Simulation summary

Formula; Space group; Case; Theory; Remark; Result
RuO2; P42/mnm; S migration by the interstitial mechanism, in the fastest direction, nearly isotropic, under 1 bar each of H2S and H2, as if the solution stayed dilute and no compound formed; r²SCAN+rVV10 + harmonic transition-state theory on rescaled r²SCAN geometries and vibrations; "not checked against measurements; run without spin, though r2SCAN would give the crystal moments; a lower path may have been missed"; "log10 P (permeability in atoms/m/s, T = 100 °C) -50.4; log10 P (permeability in atoms/m/s, T = 400 °C) -19.3; log10 P (permeability in atoms/m/s, T = 800 °C) -4.8"
distorted form of the adsorbate-free c-TaN(100) surface; -; "C atom (bonded to 3 H and C; one of 3 alike) of intact adsorbed dicobalt hexacarbonyl tert-butylacetylene, surface concentration Γ = 0.65 nm⁻²"; r²SCAN+rVV10; "the thin slab distorts; the surface is metastable, as it has a lower form; a lower magnetic state wasn't used; partly dissociated, with a bond stretched by over 18%"; "C-H bond distance 1.09 Å; interatomic distance between bonded C atoms 1.54 Å; vertical distance above the highest heavy atom of the adsorbate-free surface 5.8 Å"
bare β-Si3N4(0001); -; "C atom (bonded to 2 H, N and C; C-N 1.46 Å, C-C 1.53 Å; one of 3 alike) of intact adsorbed Zr(NEtMe)4, coverage 0.67 per nm²"; r²SCAN ΔSCF on r²SCAN+rVV10 geometries; "its lab check passed, but had no case like this; the surface is metastable, as it has a lower form; partly dissociated, with a bond stretched by over 18%"; BE(C 1s) relative to E_vac of the surface prior to adsorption (single-line experimental calibration) 291.35 eV
cubic La2O3; -; boron atom occupying an oxygen lattice site (BO); r²SCAN with HSE06 band edges; -; most positive thermodynamically stable charge state 5 e
single platinum adatom on platinum (111) with a quarter-monolayer sulfur coverage; -; -; transition-state theory on PBEsol with r²SCAN+rVV10's prefactor; "not checked against measurements; the added element's arrangement is assumed"; "single-path hopping rate in the most favorable direction at 25 °C 120 s⁻¹; single-path hopping rate in the most favorable direction at 100 °C 14000 s⁻¹; single-path hopping rate in the most favorable direction at 250 °C 3e+06 s⁻¹; single-path hopping rate in the most favorable direction at 400 °C 5.9e+07 s⁻¹"
wurtzite BeO; -; nitrogen–vacancy defect pair (NO–VO), at the global minimum of its migration energy profile; PBEsol; "a rival form or path lies close; not checked against measurements"; "relaxation volume (charge state -1, electron reservoir at the VBM) 0.7 Å³; relaxation volume for q = -1, E_F at the CBM -7.0 Å³"
Rh(111) + 1.3 Br/nm² (adsorbed on the bare surface); -; in-plane supercell area: 0.75 nm2; r²SCAN+rVV10; "its electronic state is in doubt; r2SCAN+rVV10's magnetism here may be an artefact"; "⟨q_Bader⟩ before modification, surface Rh sites taking up 1 added Br -0.05 e; Q_Bader (mean, after modification) of surface Rh bonded to 1 added Br 0.04 e; mean d(Rh–Rh) of intact back bonds, pre-modification, surface Rh receiving 1 added Br 2.668 Å; average backbond length to Rh after the modification for surface Rh bound to 1 of the added Br (intact backbonds only) 2.693 Å"
clean (0001)-oriented α-Al2O3 surface; -; C atom (bonded to H and C, and to O of the surface) of intact adsorbed C2H2, surface concentration Γ = 0.73 nm⁻²; r²SCAN ΔSCF on r²SCAN+rVV10 geometries; not checked against measurements; "C 1s CLS vs. gaseous C2H2 (C site bonded to H and C) -0.75 eV; ΔBE_i(C 1s) vs. gas-phase C2H2, C bonded to H and C 1.02 eV; final-state (core-hole screening) contribution to ΔE_B(C 1s), ref. C bonded to H and C in gaseous C2H2 -1.77 eV"
bare CoSi2(111), ending in a Si-Co-Si trilayer; -; ordered monolayer of the phosphonic acid C8H19O3P (R-PO(OH)2 → RPO3H* + ½ H2, R = octyl), 4.1 molecules per nm², 2 per cell; BEEF-vdW on rev-vdW-DF2 geometries; not checked against measurements; work function of the bare surface 5.37 eV
Me2NSiH3 on a clean Re(0001) surface; -; 0.95 intact molecules per nm²; vdW-DF2; -; min. d(Si–Re), adsorbate Si to surface Re 2.54 Å
monoclinic HfO2(-111) after fluorination to a coverage of 18.3 F/nm²; -; one impact of a neutral 25 eV Ne atom, incident along the surface normal, aim point 0.1 Å from the topmost Hf, trajectory 0.54 Å from F (1.8 Å above the top) and 0.10 Å from a top Hf, T = 0 K, at peak force on the projectile; r²SCAN molecular dynamics; one trajectory, not a mean; "force on the incident particle 42.7 eV/Å; d(projectile–nearest F) 1.30 Å; projectile depth d below the host's uppermost atom (d < 0 above it) -2.72 Å; kinetic energy carried by the projectile 8.51 eV"
surface step Al(CH3)* + H* → Al* + CH4* on a RuAl(110) surface terminated by both Al and Ru; -; -; r²SCAN+rVV10//rev-vdW-DF2; "the same calculation in rev-vdW-DF2 missed its lab check; the slab's lower magnetic state isn't used"; activation energy relative to the separately adsorbed reactants 1.89 eV
AlH(CH3) adsorbed on the Al-terminated (001) face of θ-CuAl2 after iodine preadsorption to 6.8 atoms per nm²; -; periodic surface cell of 1.46 square nanometres; rev-vdW-DF2; "this method missed its lab check on clean surfaces; the surface itself rearranges"; formation energy relative to Al(s) and CH4(g) -0.33 eV
clean W(110) surface; -; "O atom (in CO; bonded to C, and to W of the surface) of the adsorbed product of the step Ni(CO)4 → Ni(CO)3* + CO*, surface concentration Γ = 0.88 nm⁻²"; RPBE ΔSCF on r²SCAN+rVV10 geometries; "its lab check passed, but had no case like this; the product may have lower forms"; O 1s BE (vs. E_F, one-point calibration to experiment) 531.02 eV
a-Ga-Zn-O (cation ratio Ga:Zn = 1:5); -; "Zn atom (bonded to 5 O; 3.06 Å from the defect) at interstitial H (charge -1; as a hydroxyl; nearest metals Zn at 2.3 Å, Zn at 2.3 Å, Zn at 2.4 Å, Zn at 2.6 Å and Zn at 2.9 Å)"; r²SCAN; "not checked against measurements; a learned potential made the glass; it may ionize in a larger cell; metals trap two of the electrons, and in HSE06 such forms are almost never as stable as charge +1; includes a lasting rearrangement of the glass; without the cell's charged background, about 0.2 eV higher per unit of positive charge; with the core hole its sign may differ"; "ΔE_B(Zn 1s, initial state) with respect to the pristine-film Zn average -0.03 eV; defect-induced initial-state shift in the Zn 1s binding energy of the same atom 0.01 eV"
originally adsorbate-free NiSi(010) (space group setting Pnma, shortest cell edge b) after an uptake of 7.1 O atoms/nm²; -; in-plane supercell area: 1.13 nm2; r²SCAN+rVV10; "a rebuilt layer, which a real surface needn't reach; from a provisional projection; the starting surface has a lower form"; "O-Si ICOHP (avg.), added O attached to 2 Si -8.16 eV; mean O-Si bond order (ICOBI) for added O bonded to 2 Si 0.73"
3C-GaP; -; arsenic atom occupying a gallium lattice site (AsGa), M_tot = 1 μ_B at q = +1, M_tot = 0 μ_B at q = 0; r²SCAN; such energies were too low in their lab check; "vertical optical emission energy, conduction band to defect, charge +1 before capture 0.82 eV; E_abs for electron photoemission to the conduction band from q = 0 (vertical) 1.15 eV; vertical photoluminescence energy for hole capture at charge 0 0.70 eV; vertical excitation energy from the VBM to the defect level, initial charge state +1 1.02 eV"
gaseous HfMe(NMe2)2; -; name: bis(dimethylamido)(methyl)hafnium; G0W0@ωB97X-D3(BJ)//ωB97X-D3(BJ); not checked against measurements; "binding energy of occupied level 1, counted from the highest, with levels of like energy grouped 5.8 eV; binding energy of occupied level 2, counted from the highest, with levels of like energy grouped 8.3 eV; binding energy of occupied level 3, counted from the highest, with levels of like energy grouped 8.6 eV; binding energy of occupied level 4, counted from the highest, with levels of like energy grouped 9.4 eV; binding energy of occupied level 5, counted from the highest, with levels of like energy grouped 11.0 eV; binding energy of occupied level 6, counted from the highest, with levels of like energy grouped 11.5 eV"
α-cristobalite SiO2(101) with 4.9 single silanols per nm²; -; etch step (*CH2)SiF(CH3)2 + HF(g) + H2O(g) → *CH3 + H2O(g) + SiF2(CH3)2(g) (HF breaking the last Si-C back bond, with H2O as the proton's relay), 1.63 nm² cell; HSE06-D3(BJ)//r²SCAN+rVV10 with a CCSD(T) cluster correction; not checked against measurements; "coadsorption energy E_coads of both reactant molecules (negative = bound) -1.16 eV; ΔE_rxn with reactants and products at infinite separation -1.05 eV; reaction energy before product desorption (relative to isolated reactants) -2.10 eV; total desorption energy of the two gaseous products 1.06 eV"
S impurity at the coincidence-matched Ru(0001)/Ta(110) (bcc) heterointerface; -; 1 solute per 0.76 nm², 6:5 surface unit cell match, twist angle 19.5°, Ta strain 0.2% and -1.8%; PBEsol; "the same calculation in r2SCAN missed its lab check; an idealized interface, with no sites tried inside the Ta; the conductor would break within itself first"; change in ideal work of separation per segregant atom, Rice-Wang thermodynamic model, segregant on the Ru fracture surface (negative if embrittling) -2.85 eV
Cr diffusion along the (10-12)[1-210] symmetric tilt grain boundary in hcp Ru; -; -; PBEsol; the same calculation in r2SCAN missed its lab check; "migration energy of the substitutional chromium–ruthenium vacancy complex along [1-210] 2.81 eV; migration energy of the substitutional chromium–ruthenium vacancy complex along [10-1-1] 2.64 eV; migration activation energy E_m of interstitial(cy) Cr parallel to [1-210] 0.58 eV"
zincblende AlN with 8.33% of the anion sites occupied by As; -; fully relaxed Al48N44As4 supercell; HSE06 on r²SCAN+rVV10 geometries; this method missed its lab check; computed bandgap (counting any defect levels) 2.0 eV
diamond (space group Fd-3m) doped with 1.56 at.% substitutional tin on carbon sites (2.8×10²¹ atoms/cm³); -; periodic charge-neutral doping, pristine r2SCAN lattice constants; r²SCAN; not checked against measurements; computed lattice-strain contribution to the doping-induced band gap change -0.111 eV
Bi at the coincidence interface of Cu(111) with Al-terminated wurtzite AlN(0001); -; one solute atom per 0.72 nm², matched at 13:9 surface cells, rotated by 13.9°, AlN strained by -2.2% and -2.2%; PBEsol; "the same calculation in r2SCAN missed its lab check; an idealized interface, with no sites tried inside the AlN; the conductor would break within itself first; includes a transfer of charge that parted faces wouldn't have"; Rice-Wang change in work of separation per solute atom, solute on the AlN fracture surface (negative if embrittling) -3.16 eV